## amorphous mixed oxide of indium, gallium and zinc in the atomic proportions 5:1:3, O atom (bonded to 4 In; 3.61 Å from the defect) at an O vacancy holding one H (charge -1; as H on metal; the missing O was bonded to 2 In and 2 Zn; nearest metals In at 1.7 Å, In at 2.0 Å, Zn at 2.3 Å, Zn at 2.9 Å and Ga at 3.6 Å)
LAK on r2SCAN geometries results
remark: such values missed their lab check; a learned potential made the glass; it may ionize in a larger cell; metals trap two of the electrons, and in HSE06 such forms are almost never as stable as charge +1; the sign means little, as η is near 1
¹⁷O quadrupole coupling C_Q (eQV_zz/h): 2.03 MHz